Simulation summary

amorphous In-Ga-Zn oxide (In:Ga:Zn = 2:1:1), O atom (bonded to 3 In; 3.67 Å from the defect) at two interstitial H from a split H2 (charge 0; as one H on metal and a hydroxyl; the metals nearest to either H are In at 1.7 Å, Zn at 2.5 Å, Ga at 2.6 Å, In at 2.6 Å and Ga at 3.0 Å) by r2SCAN (remark: not checked against measurements; a learned potential made the glass; the structure isn't a minimum in HSE06; with the core hole its sign may differ) => initial-state contribution to the O 1s binding energy shift from the average over O atoms in the defect-free film -0.39 eV, initial-state O 1s core-level binding energy shift relative to the same atom in the defect-free structure 0.00 eV
ligand substitution [Co(H2PO4)(H2O)5]²⁺ + H2PO4⁻ ⇄ [Co(H2PO4)2(H2O)4]⁺ + H2O in aqueous medium, ligand, in any protonation state: phosphate by r²SCAN-D4/SMD//B3LYP-D4 with no outer waters (remark: the same calculation in ωB97M-V/SMD missed its lab check; the method's mean absolute error on like measurements is 10.1 log units) => binding constant expressed as log10 K at 25 °C 12.1
reaction Cu(hfac)(vtms)* → Cu(CF3C(O)CC(CF3)O)(vtms)* + H* on Al-terminated θ-CuAl2(001) precovered with 21.9 Cu per nm², 1.83 nm² cell, hfac: hexafluoroacetylacetonate, vtms: vinyltrimethylsilane, SiC5H12 by r²SCAN+rVV10//rev-vdW-DF2 (remark: the same calculation in rev-vdW-DF2 missed its lab check on clean surfaces' barriers; the surface itself rearranges; counts from the reactant's rearranged layer; the top may be too high, as its layer is in a higher form than the reactant's; the layer is metastable; the clean surface was searched harder than the layer; it binds differently on the clean surface) => coverage-induced shift of the transition-state energy from its clean-surface value, both relative to the gas phase 0.71 eV
abstraction reaction SiCl(CH3)3 + O → SiCl(CH2)(CH3)2 + OH in the gas phase by PBE0-D3(BJ)//ωB97X-D3(BJ) => Δ_rH(298 K) -9.4 kJ/mol
gaseous ZnFCl, name: chlorofluorozinc by binary-encounter-Bethe (BEB) theory on G0W0 levels//ωB97X-D3(BJ) (remark: not checked against measurements) => total electron ionization cross section at 15 eV 0.557 Å², total electron ionization cross section at 20 eV 1.97 Å², total electron ionization cross section at 30 eV 4.17 Å², total electron ionization cross section at 50 eV 6.27 Å², total electron ionization cross section at 70 eV 6.97 Å², total electron ionization cross section at 100 eV 7.14 Å²
As dangling bond backed by one As atom, one Ga atom and one In atom near the Al2O3 interface with the As-terminated (001) face of In0.5Ga0.5As, 1.4 Å into the In0.5Ga0.5As from interface 2, the lower As-terminated (001) face of In0.5Ga0.5As against Al2O3, total charge 0, reaction: among the atoms of As-H + HF, a step that breaks As-H, As-H and Al-F and forms As-F and H-H by r2SCAN (remark: one path at one site in one model; a more direct path may be much lower; the end is hardly a minimum; the climb out of an intermediate well exceeds this barrier; more than one step, with one saddle converged; not checked against measurements) => activation energy of the reverse reaction 0.01 eV
In2O3 (amorphous), O atom (bonded to 4 In; 3.48 Å from the defect) (the higher in shift of 2 such) at an O vacancy (charge +2; the missing O was bonded to 3 In; nearest metals In at 2.2 Å, In at 2.3 Å, In at 2.4 Å, In at 3.1 Å and In at 3.2 Å) by r2SCAN (remark: not checked against measurements; a learned potential made the glass; without the cell's charged background, about 0.2 eV higher per unit of positive charge; with the core hole its sign may differ) => initial-state contribution to the O 1s binding energy shift from the average over O atoms in the defect-free film 0.09 eV, initial-state O 1s core-level binding energy shift relative to the same atom in the defect-free structure -0.08 eV
amorphous Si2N2O with surface concentrations [NH2] = 1.7 nm⁻², [OH] = 3.4 nm⁻² and [NH] = 3.4 nm⁻², etch step (*NH)(*O)SiF2 + H2O(g) → (*NH)SiF2(OH) + *OH (H2O breaking the Si-O back bond; once the site has reacted with 1 HF), Si with initial-state bonds to F at 1.58 and 1.60 Å, to O at 1.62 Å and to N at 1.68 Å, 1.62 Å bond cleaving, in a 1.18 nm² cell by transition-state theory on r²SCAN+rVV10 (remark: this method missed its lab check on barriers; a higher saddle may lie on the way; its edge-sharing tetrahedra may be unusually reactive; one patch of a glass that a learned potential made; one site of one small amorphous model; the surface is metastable, as it has a lower form) => log10 k (k in s⁻¹, reaction from the adsorbed state, 25 °C) -15.8, log10 k (k in s⁻¹, reaction from the adsorbed state, 250 °C) -3.9, log10 k (k in s⁻¹, reaction from the adsorbed state, 600 °C) 2.4